Simulation summary

When Sn on Hf's site next to a vacancy of O in monoclinic HfO2 (P21/c) (charge -1, spin 1/2, on the O site with 3 Hf at a mean 2.08 Å, about C1 symmetry, nucleus: Hf with 6 O at 2.03 to 2.19 Å, 3.4 Å from the atom with the most spin) is calculated with DD-PBE0 on HSE06 geometries (remark: the isotropic part lacks core polarization), the Hf-177 isotropic HFCC is 85.2 MHz and the ¹⁷⁷Hf anisotropic hyperfine parameter b (A∥ = a + 2b) is 5.91 MHz.

When gaseous SeMe (name: methylselenium) is calculated with ωB97M-V without VV10//ωB97X-D3(BJ) (remark: not checked against measurements), the mean electronic polarisability at zero frequency is 6.24 Å3.

We ran r2SCAN ΔSCF on r2SCAN+rVV10 geometries on a C atom (in C11H24N3Zr; bonded to H, 2 C and Zr; one of 5 alike) of reacted ZrCp(NMe2)3 (turned into C11H24N3Zr (with H from the slab, on O)) on SiO2(101) (α-cristobalite, single SiOH: 4.9 nm⁻²) (coverage = 0.61/nm2) (remark: its lab check passed, but had no case like this; other products may be lower) and found that its BE(C 1s) relative to E_vac of the surface prior to adsorption (single-line experimental calibration) is 290.37 eV.

When Ni-site In (In_Ni) in orthorhombic nickel monosilicide (Pnma, orthorhombic) is calculated with PBEsol + defect scattering theory (remark: not checked against measurements; may not be converged with the cell's size), the Tr(Δρ_0)/(3c) (c → 0) is 8.47 μΩ cm per at.%.

We ran RPBE on rescaled rev-vdW-DF2 geometries on Br in place of one Si atom in the top plane of the Si-terminated MnP-type RhSi(011) surface (crystal axes b, a, c in order of increasing length) (remark: the same calculation in rev-vdW-DF2 missed its lab check on pure metals) and found that its formation energy of substitutional Br on the Si site relative to HBr(g) − 1/2 H2(g) and Si(s) is 0.81 eV.

We ran r²SCAN on a Zn atom (with a share of the trapped electrons; neighbours O at 2.00, 2.07 and 2.21 Å; nearest metal Zn at 2.49 Å; 4.1 Å from the defect) at interstitial H (charge -1; as a hydroxyl; nearest metals Ga at 2.4 Å, Zn at 2.5 Å, Zn at 2.5 Å, Zn at 2.9 Å and Ga at 3.1 Å) in low-density amorphous InGaZnO4 (5.53 g/cm³) (remark: such values missed their lab check; a learned potential made the glass; it may ionize in a larger cell; metals trap two of the electrons, and in HSE06 such forms are almost never as stable as charge +1; includes a lasting rearrangement of the glass) and found that its electric quadrupole interaction constant C_Q(⁶⁷Zn) is 21.4 MHz and its electric-field-gradient (EFG) asymmetry η is 0.49.

We ran r²SCAN on substitutional Mo on the Ru sublattice at an anti-phase boundary on (110) in cubic ruthenium aluminide (Pm-3m, cubic) (displacement vector 1/2[1-11], after lateral displacement from the ideal structure) (remark: not checked against measurements; the reference site may not be converged) and found that its ΔE_seg (site adjacent to the fault plane, nearest position, negative = segregation favored) is -0.339 eV.

We ran PBEsol on r2SCAN geometries on Y on Hf's site (2.8 Å into the monoclinic HfO2(010) from the electrode's outer plane; nearest its centre are Y at 0.0 Å, O at 2.1 Å and O at 2.2 Å) in a stack of TiN(001)/m-HfO2(010)/TiN(001) stack (remark: atoms' shifts narrowly missed their lab check; one small model of the interface; the stack has a lower, rebuilt form) and found that its initial-state shift in the 1s binding energy of one oxygen atom caused by the defect centered 2.7 Å away is 0.02 eV, its initial-state shift in the 1s binding energy of one nitrogen atom caused by the defect centered 2.9 Å away is -0.01 eV, its initial-state shift in the 4f binding energy of one hafnium atom caused by the defect centered 3.3 Å away is -0.10 eV, its initial-state shift in the 2p binding energy of one titanium atom caused by the defect centered 3.3 Å away is 0.08 eV, its initial-state Hf 4f core-electron binding energy shift (ΔCEBE) induced by the defect on one atom lying 3.4 Å from its centre, the lower in value of 2 classes at that radius is -0.23 eV and its initial-state Hf 4f BE shift due to the defect for the atom with the higher of 2 distinct values 3.4 Å from its center is -0.08 eV.

When the gas-phase dissociative electron attachment e⁻ + Ni(MeCp)2 → Ni(MeCp)⁻ + MeCp is calculated with r2SCAN-D4//ωB97X-D3(BJ) (remark: not checked against measurements; a ground state's spin is unsure), the reaction threshold energy from thermochemistry at 0 K is 2.89 eV.

When one Y atom on free-standing pristine monolayer 1H-TaS2 is calculated with r2SCAN+rVV10 on rev-vdW-DF2 geometries (remark: not checked against measurements; noisy, as this method makes the sheet falsely magnetic), the penetration barrier through the sheet from the landing site is 4.09 eV.

We ran r2SCAN+rVV10 on acetone adsorbed on bare α-MoO3(010) (coverage 0.77 per nm², intact) and found that its adsorption-induced deformation energy of the surface is 0.09 eV, its adsorbate distortion energy is 0.02 eV, its ΔE_int of the deformed adsorbate and slab is -0.67 eV and its dispersion component of the adsorption energy from the nonlocal correlation functional is -0.27 eV.

When acetylacetone (enol) adsorbed on a-Al2O3 with an OH site density of 7.2 sites/nm² (simulation cell cross-section 1.11 nm²) is calculated with transition-state theory on HSE06-D3(BJ)//r2SCAN+rVV10 (remark: not checked against measurements; one patch of a glass that a learned potential made; the slab has a lower form), the Arrhenius E_des for intact molecular desorption at 250 °C is 1.27 eV, the 150 °C rate constant for desorption as the intact molecule, as log10(k/s⁻¹) is 3.7, the 250 °C rate constant for desorption as the intact molecule, as log10(k/s⁻¹) is 6.6, the 350 °C rate constant for desorption as the intact molecule, as log10(k/s⁻¹) is 8.5 and the 450 °C rate constant for desorption as the intact molecule, as log10(k/s⁻¹) is 9.9.

We ran vdW-DF2 on AlCl3 adsorbed on Ir(111), with a quarter layer of O in fcc hollows (2×2) (coverage 0.98 per nm², intact) (remark: not checked against measurements) and found that its energy of adsorption from half an isolated Al2Cl6 molecule is -1.16 eV.

We ran HSEsol on the Li-O pair (Li_Ga–O_N) in gallium(III) nitride (energetically preferred configuration in each charge state) (remark: not checked against measurements) and found that its defect relaxation volume in charge state -1 at E_F = E_VBM is 0.2 Å3, its relaxation volume ΔV_rel of the -1 charge state, Fermi energy at the conduction band edge is -5.6 Å3, its gradient of formation energy against tensile biaxial strain, (001) plane, charge -1, p-type limit (E_F at VBM) is 9 meV/%, its minimum ∂E_form/∂ε over orientations, uniaxial tension along [100] with lateral relaxation, charge state -1, Fermi level at E_v is 0 meV/% and its max. dE_f/dε over orientations (uniaxial stress ∥ [100], tensile ε > 0, q = -1, E_F = E_VBM) is 8 meV/%.

We ran r2SCAN-D4//ωB97X-D3(BJ) on the gas-phase abstraction Ir(MeCp)(cod) + OH → Ir(cyclo[CH2CH2CHCHCH2CHCHCH])(MeCp) + H2O (cod: 1,5-cyclooctadiene) (remark: the same calculation in ωB97M-V missed its lab check on transition metals' reaction enthalpies) and found that its ΔH_rxn at 298 K is -118.1 kJ mol⁻¹.

When Mn migration by the vacancy mechanism in C54 TiSi2 (Fddd) (path: the lowest for long-range travel along one line, on Ti's site, paired with a vacancy of Ti) is calculated with GGA-PBEsol (remark: not checked against measurements), the migration barrier is 4.11 eV.

We ran r2SCAN-D4//ωB97X-D3(BJ) on the reactant complex of the gas-phase reaction RuCp2 + Si(OH)3(Si(OH)3) → Ru(Si(OH)3)Cp + Si(OH)3(cyclo[CHCHCHCHCH]) (singlet; second reactant: a molecular model of an oxygen vacancy, which is an Si-Si bond; surface modeled: silica) (remark: not checked against measurements) and found that its H − H(separated reactants) at 298 K is -42.4 kJ mol⁻¹.

We ran ωB97M-V/SMD//B3LYP-D4 on the wet-etch step in which H2SO4 in water breaks the Ge-O bond of Ge(OH)3-OSiH3 (cluster model of the oxide formed on SiGe) (3 additional explicit water molecules, 1 M preassociated etchant, alternative associative pathway, not the lowest path found) (remark: this method missed its lab check; rough, as a constrained structure stands in for a saddle) and found that its largest free energy barrier at 25 °C measured from the reactants or any preceding minimum is 41.4 kJ mol⁻¹.

We ran r2SCAN+rVV10 on the reaction Si-N + NH3 → Si-NH2 + H-N of one molecule with one Si-N bond in Si2N2O glass (at one 1.76 Å bond picked for a low transition state, with the attacked Si bonded to 2 O and 2 N, and the leaving N to 3 Si at angles of 116° and 130° to the bond, in the product) (remark: a learned potential made the glass) and found that its distance between the attacked Si and the leaving N is 3.07 Å, its separation between the Si under attack and the incoming molecule's N is 1.68 Å, its distance between the N of the molecule and the transferred H is 2.69 Å and its distance of the transferred hydrogen atom from the leaving nitrogen atom is 1.01 Å.

We ran PBE0-D3(BJ)//ωB97X-D3(BJ) on the gas-phase ion-pair formation e⁻ + SiCl(NH3) → Si(NH3)⁺ + Cl⁻ + e⁻ (remark: not checked against measurements) and found that its reaction threshold energy from thermochemistry at 0 K is 7.29 eV.

When wurtzite-type Al0.75Sc0.25N doped with magnesium on 2.08% of the cation sites and oxygen on 2.08% of the anion sites (cell and ions relaxed to zero stress, single Al35Sc12MgN47O SQS cell) is calculated with LDA (remark: not checked against measurements), the unit-cell parameter a is 3.204 Å and the lattice constant c is 4.949 Å.

When interstitial N in wurtzite ZnO (P63mc) (charge 0, Cs symmetry, local vibrational mode: the 2nd highest of 3, an asymmetric Zn-N-Zn stretch) is calculated with HSE06 at r2SCAN's lattice (remark: its lab check passed, but had no case like this), the harmonic frequency ω is 691 cm^-1.

When a rock-salt MgO supercell with 2 of its 16 Mg atoms replaced by Be (one quasi-random cell, (111) film clamped to the lattice of VN, space group P1, pseudocubic axes a ≤ b ≤ c) is calculated with PBEsol on r2SCAN+rVV10 geometries (remark: not checked against measurements), the average BEC of O along a is -1.96 e, the bb component of the Born effective charge tensor averaged over O sites is -1.96 e and the mean cc component of the Born effective charge tensor of O is -1.96 e.

When P at an interstitial site (P_i) in β-gallium(III) oxide (C2/m, monoclinic) (best-case growth conditions for incorporation, μ_P = -0.64 eV with the elemental standard state as zero) is calculated with r2SCAN with HSE06 band edges (remark: a lower state may be missing; an unsure finite-size correction; not checked against measurements), the formation energy in the +5 charge state with the Fermi level at the valence band maximum is -9.71 eV, the formation energy in the +4 charge state with the Fermi level at the valence band maximum is -6.09 eV, the formation energy in the +3 charge state with the Fermi level at the valence band maximum is -4.42 eV and the E_form (E_F at midgap) is 0.77 eV.

When F at an interstitial site (F_i) in cubic hafnium mononitride (Fm-3m, cubic) (most stable position, F coordination: 4 Hf + 4 N, F source: F2(g)) is calculated with PBEsol on rescaled r2SCAN geometries (remark: not checked against measurements), the dissolution energy neglecting zero-point vibrations is 0.56 eV and the heat of solution with the ZPE correction calculated in r2SCAN is 0.63 eV.

We ran ωB97M-V//PBE0-D3(BJ) on the gas-phase reaction AsH2(OiPr) → AsH + iPrOH (remark: not checked against measurements) and found that its enthalpy of reaction at 298 K is 129.8 kJ mol⁻¹, its Δ_rG (298 K, 1 bar) is 84 kJ mol⁻¹, its Δ_rG (500 K, 1 bar) is 52 kJ mol⁻¹ and its Δ_rG (700 K, 1 bar) is 21 kJ mol⁻¹.

We ran HSE06 on r2SCAN geometries on a Ga atom (bonded to 4 O; 2.95 Å from the defect) at interstitial H (charge -1; as a hydroxyl; nearest metals Zn at 2.5 Å, Ga at 2.9 Å, In at 2.9 Å, Ga at 2.9 Å and In at 3.0 Å) in amorphous 3:1:2 indium-gallium-zinc oxide (remark: such values missed their lab check; a learned potential made the glass; it may ionize in a larger cell; metals trap two of the electrons, and in HSE06 such forms are almost never as stable as charge +1) and found that its ⁷¹Ga C_Q is 12.6 MHz.

When a Sn atom (bonded to 4 O at 2.17 to 2.25 Å; 6.5 Å into the SnO from the interface) in a stack of Al2O3 (amorphous) on (001) SnO is calculated with HSE06 on HSE06+D3(BJ) geometries (remark: one small model of the interface), the ground-state intrinsic atomic orbital (IAO) charge on the tin atom is 0.84 e.

When Rh_4 adsorbed on pristine β-Si3N4(0001) (unreacted on the surface) is calculated with rev-vdW-DF2 (remark: the same calculation in r2SCAN+rVV10 missed its lab check; the surface is metastable, as it has a lower form), the energy of the heaped or upright form less the flat-lying form is 0.79 eV.

We ran GGA-PBEsol on wz-ZnO with a cation-site Mg concentration of 33.3% ((0001)-oriented film at 0% biaxial strain, single Zn32Mg16O48 special quasirandom structure, lowest unconstrained polarization-switching path found for 48 formula units) (remark: not checked against measurements) and found that its ΔE_sw (switching barrier) is 53.5 meV per formula unit.

When a coherently strained W film on bare TiC(100) is calculated with rev-vdW-DF2 (remark: the same calculation in r2SCAN+rVV10 missed its lab check on wetting), the per-atom energy of deposited monolayer 1 relative to the unstrained bulk metal (negative if the film wets the substrate) is 1.54 eV, the layer 2 addition energy per atom, relative to the equilibrium bulk metal is 0.00 eV, the layer 3 addition energy per atom, relative to the equilibrium bulk metal is 0.34 eV, the energy per unit area to cover the bare substrate with one monolayer taken from the bulk metal is 2.65 J/m2 and the binding energy per atom of the first monolayer relative to free atoms (positive = bound) is 7.19 eV.

When Cl-doped SnO2 (P42/mnm, 2.08% of O sites substituted, 1.1×10²¹ cm⁻³) (neutral dopant superlattice, r2SCAN cell parameters of the undoped host, mm2 (C_2v) symmetry at the dopant, SOC excluded) is calculated with HSE06 on r2SCAN geometries (remark: not checked against measurements; another form is close in energy, and other methods may prefer it), the free-electron-to-donor ratio n/N_D is 1.